First-principles data

When an ordered monolayer of the phosphonic acid C2H7O3P (R-PO(OH)2 → RPO3H* + H*, R = ethyl, H* on a surface anion) on unmodified ZrO₂(1̄11) in the monoclinic phase (molecular coverage 4.51 nm⁻², 2 per periodic cell) is calculated with BEEF-vdW on rev-vdW-DF2 geometries (remark: this kind of calculation missed its lab check; such changes were mostly too negative; a proton has passed between the heads, so the equation gives their average form), the work function shift ΔΦ on coating (vacuum-level step, excluding band bending) is -1.03 eV.
We ran r2SCAN ΔSCF on an O atom (neighbours Zn at 1.97 Å (which has 4 O), In at 2.07 Å (5 O), Zn at 2.07 Å (4 O), In at 2.20 Å (5 O)) in amorphous InGaZnO4 (cooled at 270 K/ps) (defect-free, quenched sample 5) (remark: not checked against measurements; a learned potential made the glass) and found that its O 1s core-level binding energy shift relative to the O average in the defect-free film is 0.52 eV.
We ran rev-vdW-DF2 on CHNH₂(ads) → CNH₂(ads) + H(ads) on the Rh(111) surface (remark: this method missed its lab check) and found that its reaction barrier measured from the adsorbed reactant is 0.44 eV.
When an isolated neutral Mg–Pb atom pair (lowest state found, V(r)/(Z_1Z_2e²/4πε_0r)) is calculated with scalar-relativistic r2SCAN (remark: not checked against measurements; lacks spin-orbit coupling, which matters here), the ratio of the interatomic potential to the unscreened nuclear Coulomb repulsion at 1.6 Å is 0.00137, the ratio of the interatomic potential to the unscreened nuclear Coulomb repulsion at 1.8 Å is 0.000698, the ratio of the interatomic potential to the unscreened nuclear Coulomb repulsion at 2 Å is 0.000287, the ratio of the interatomic potential to the unscreened nuclear Coulomb repulsion at 2.2 Å is 3.92e-05, the ratio of the interatomic potential to the unscreened nuclear Coulomb repulsion at 2.4 Å is -0.000103 and the ratio of the interatomic potential to the unscreened nuclear Coulomb repulsion at 2.6 Å is -0.000176.
We ran PBEsol on polar orthorhombic (Pca21) HfO2 with Sr on 3.12% of the cation sites and compensating vacancies on 1.56% of the O sites (stress-free, one quasi-random Hf31SrO63 cell) (remark: not checked against measurements) and found that its calculated band gap (counting any defect levels) is 3.68 eV.
When the acid dissociation [AuCl₃(H₂O)] ⇌ [AuCl₃(OH)]⁻ + H⁺ in water is calculated with LC-ωPBE-D3(BJ)/SMD//B3LYP-D4 with no outer waters and a literature proton hydration energy (remark: the same calculation in ωB97M-V/SMD missed its lab check; the method's mean absolute error on like measurements is 4.1 log units), the −log Ka at 25 °C is -1.7.
When a shorted capacitor of wurtzite Al0.67Sc0.33N (0001) between Pt(111) electrodes (8 cation planes thick, ordered alloy with zigzag chains of the rarer cation, fcc Pt strained to fit the film, abrupt single-domain model, with Si in place of all the outermost cations at its top interface) is calculated with spin-polarized r2SCAN+rVV10 on geometries relaxed without spin (remark: not checked against measurements; an electrode reconstructed), the Eup − E_down per unit area is 0.57 J/m2.
When the gas-phase dissociative ionization e⁻ + Ta(CH2Ph)Cl4 → Ta(CH2Ph)Cl3⁺ + Cl + 2 e⁻ is calculated with ωB97M-V//ωB97X-D3(BJ) (remark: not checked against measurements), the 0 K thermochemical limit for the reaction is 10.09 eV.
When monoclinic (P21/c) Hf0.5Zr0.5O2 with Si on 6.25% of the cation sites (clamped to the polar phase's (001) plane at 0% biaxial strain, in its own lowest orientation, one quasi-random Hf15Zr15Si2O64 cell) is calculated with r2SCAN (remark: not checked against measurements; the monoclinic phase is strongly distorted), the smallest of the three pseudocubic lattice parameters is 5.034 angstrom, the second-longest pseudocubic lattice parameter is 5.185 angstrom and the longest pseudocubic lattice parameter is 5.320 angstrom.
When Sc-doped m-Hf₀.₂₅Zr₀.₇₅O₂ (P21/c), 6.25 cat% Sc, with 1.56% compensating O vacancies (0 GPa, Zr₂₃Hf₇Sc₂O₆₃ quasirandom supercell, single configuration) is calculated with r2SCAN, the mean static relative permittivity at constant strain is 19.2, the smallest principal component of the clamped static dielectric tensor is 16.1, the intermediate principal static dielectric constant (strain-clamped) is 20.0 and the largest principal static dielectric constant at fixed strain is 21.5.
When F on N's site next to a vacancy of Ga in wurtzite GaN [P63mc] (charge +2, spin 3/2, about Cs symmetry) is calculated with DD-PBE0 on HSE06 geometries (remark: a state with opposed spins is lower; the ground state is unsure), the summed spin population Σρ(F) is 0.01 electrons, the summed spin population Σρ(Ga) is -0.02 electrons and the summed spin population Σρ(N) is 3.01 electrons.
We ran r2SCAN on Zr on Hf's site next to interstitial N in monoclinic HfO2 [P21/c] (charge +3, C1 symmetry, atom: the defect's N, with 3 O, 1 Zr and 2 Hf as neighbours) (remark: the structure may be metastable in r2SCAN) and found that its ωE (stiffest axis, all other atoms clamped) is 912 cm-1, its second-highest vibrational wavenumber from the single-atom partial Hessian (all other atoms frozen) is 711 cm-1 and its single-atom vibrational frequency in the softest direction with all other atoms frozen is 647 cm-1.
We ran harmonic transition-state theory on rev-vdW-DF2 on formation of cyclo[CH(O)CHCHCHCHCH]* and H* from cyclo[CH(O)CHCH₂CHCHCH]* on the Ir(111) facet (remark: this method missed its lab check on barriers) and found that its log10 of the rate constant of the forward reaction in s⁻¹ at 200 °C is 7.7, its log10 of the rate constant of the forward reaction in s⁻¹ at 300 °C is 8.7, its log10 of the rate constant of the forward reaction in s⁻¹ at 400 °C is 9.4 and its 300 °C reverse rate constant per site at unit coverages, log10(k/s⁻¹) is 5.0.
We ran r2SCAN+rVV10 on t-phase ZrO₂ (space group P42/nmc) with 3.12 cation% Ce (0 GPa, Zr₃₁CeO₆₄ quasirandom supercell, single configuration) and found that its smallest of the three pseudocubic lattice parameters is 5.093 angstrom, its second-longest pseudocubic lattice parameter is 5.093 angstrom and its longest pseudocubic lattice parameter is 5.209 angstrom.
We ran harmonic transition-state theory on r2SCAN+rVV10//rev-vdW-DF2 on CCH₂CH₂C(ads) → CCH₂CHC(ads) + H(ads) on the Ru(0001) surface (remark: the same calculation in rev-vdW-DF2 missed its lab check on barriers) and found that its log10 of the rate constant of the forward reaction in s⁻¹ at 200 °C is 9.3, its log10 of the rate constant of the forward reaction in s⁻¹ at 300 °C is 9.9, its log10 of the rate constant of the forward reaction in s⁻¹ at 400 °C is 10.3 and its 300 °C reverse rate constant per site at unit coverages, log10(k/s⁻¹) is 6.5.
We ran r2SCAN+rVV10 on a rearranged form of amorphous Al2O3 with F, after replacing 1.8 O per nm² by 2 F each (1.11 nm² cell) (remark: a rebuilt layer, which a real surface needn't reach; one patch of a glass that a learned potential made) and found that its Ev of the slab's upper half relative to E_vac is -9.06 eV and its LUMO energy of the top half of the slab with respect to the vacuum level is -3.46 eV.